First-principles data

Ga2O3 with an amorphous structure, O atom (bonded to 3 Ga; 2.64 Å from the defect) at an O vacancy holding one H (charge +1; as H on metal; the missing O was bonded to 3 Ga; nearest metals Ga at 1.6 Å, Ga at 2.8 Å, Ga at 3.0 Å, Ga at 3.1 Å and Ga at 3.3 Å) / HSE06 on r2SCAN geometries (remark: such values missed their lab check; a learned potential made the glass) / quadrupole coupling C_Q of ¹⁷O 5.05 MHz
amorphous indium-gallium oxide (2:1 In:Ga), O atom (bonded to 3 In and 1 Ga at 1.84 to 2.34 Å), defect-free quenched configuration #6 / r2SCAN with semicore states (remark: such values missed their lab check; a learned potential made the glass) / quadrupole coupling C_Q of ¹⁷O -2.92 MHz
amorphous 1:4:1 indium-gallium-zinc oxide, O atom (bonded to 3 Ga; 3.75 Å from the defect) at an O vacancy holding two H (charge +2; as one H on metal and a hydroxyl; the missing O was bonded to 2 Ga and 1 Zn; nearest metals Ga at 1.9 Å, Ga at 2.2 Å, Zn at 2.6 Å, Ga at 3.0 Å and Ga at 3.6 Å) / HSE06 on r2SCAN geometries (remark: such values missed their lab check; a learned potential made the glass) / quadrupole coupling C_Q of ¹⁷O 6.52 MHz
amorphous indium-gallium oxide (1:1 In:Ga), O atom (bonded to 2 In and 1 Ga at 1.92 to 2.10 Å), defect-free quenched configuration #6 / LAK on r2SCAN geometries (remark: such values missed their lab check; a learned potential made the glass) / quadrupole coupling C_Q of ¹⁷O 4.05 MHz
amorphous indium-gallium oxide (1:5 In:Ga), O atom (bonded to 1 In and 2 Ga at 1.84 to 2.19 Å), defect-free quenched configuration #8 / r2SCAN with semicore states (remark: such values missed their lab check; a learned potential made the glass) / quadrupole coupling C_Q of ¹⁷O 5.54 MHz
amorphous 2:3:1 indium-gallium-zinc oxide, O atom (neighbours Zn at 1.93 Å (which has 4 O), Ga at 2.01 Å (5 O), Ga at 2.09 Å (5 O), In at 2.16 Å (5 O); 2.53 Å from the defect) at an O vacancy holding one H (charge +1; as H on metal; the missing O was bonded to 2 In, 1 Ga and 1 Zn; nearest metals Ga at 2.1 Å, In at 2.2 Å, Zn at 2.3 Å, In at 2.9 Å and Ga at 3.5 Å) / HSE06 on r2SCAN geometries (remark: such values missed their lab check; a learned potential made the glass) / quadrupole coupling C_Q of ¹⁷O 2.13 MHz / field-gradient asymmetry η 0.69
amorphous indium-zinc oxide (5:1 In:Zn), O atom (bonded to 3 In and 1 Zn; 3.17 Å from the defect) at an O vacancy holding one H (charge -1; as H on metal; the missing O was bonded to 3 In; nearest metals In at 1.7 Å, In at 2.0 Å, In at 2.3 Å, In at 2.9 Å and Zn at 3.4 Å) / DFT-r2SCAN (remark: such values missed their lab check; a learned potential made the glass; the structure isn't a minimum in HSE06; it may ionize in a larger cell; metals trap two of the electrons, and in HSE06 such forms are almost never as stable as charge +1) / quadrupole coupling C_Q of ¹⁷O 4.78 MHz / field-gradient asymmetry η 0.19
amorphous 3:2:1 indium-gallium-zinc oxide, O atom (bonded to 2 In and 2 Ga; 3.71 Å from the defect) at an O vacancy (charge +2; the missing O was bonded to 2 In, 1 Ga and 1 Zn; nearest metals In at 2.4 Å, In at 2.5 Å, Ga at 2.6 Å, Zn at 2.9 Å and Zn at 3.0 Å) / LAK on r2SCAN geometries (remark: such values missed their lab check; a learned potential made the glass; the sign means little, as η is near 1) / quadrupole coupling C_Q of ¹⁷O 1.88 MHz
amorphous Ga-Zn oxide (Ga:Zn = 1:1), O atom (bonded to 1 Ga and 2 Zn; to 2 Ga and 1 Zn without the defect; 3.11 Å from the defect) at an O vacancy (charge +2; the missing O was bonded to 1 Ga and 2 Zn; nearest metals Zn at 2.5 Å, Zn at 2.5 Å, Ga at 2.8 Å, Ga at 3.1 Å and Ga at 3.4 Å) / LAK on r2SCAN geometries (remark: such values missed their lab check; a learned potential made the glass; includes a lasting rearrangement of the glass) / quadrupole coupling C_Q of ¹⁷O 5.14 MHz
amorphous Ga-Zn oxide (Ga:Zn = 5:1), O atom (bonded to 2 Ga and 1 Zn; 3.05 Å from the defect) at interstitial H (charge -1; as H on metal; nearest metals Ga at 1.5 Å, Ga at 2.4 Å, Ga at 2.6 Å, Ga at 3.0 Å and Ga at 3.1 Å) / HSE06 on r2SCAN geometries (remark: such values missed their lab check; a learned potential made the glass; usually not the lowest form at this charge) / quadrupole coupling C_Q of ¹⁷O 5.97 MHz
amorphous indium-zinc oxide (2:1 In:Zn), O atom (bonded to 3 In and 1 Zn at 1.92 to 2.47 Å), defect-free quenched configuration #5 / LAK on r2SCAN geometries (remark: such values missed their lab check; a learned potential made the glass) / quadrupole coupling C_Q of ¹⁷O 1.06 MHz
amorphous 2:1:3 indium-gallium-zinc oxide, O atom (bonded to 2 In and 2 Zn; 2.88 Å from the defect) at interstitial H (charge +1; as a hydroxyl; nearest metals In at 2.7 Å, In at 2.8 Å, Zn at 2.8 Å, Zn at 2.8 Å and Ga at 3.1 Å) / LAK on r2SCAN geometries (remark: such values missed their lab check; a learned potential made the glass; includes a lasting rearrangement of the glass) / quadrupole coupling C_Q of ¹⁷O -3.58 MHz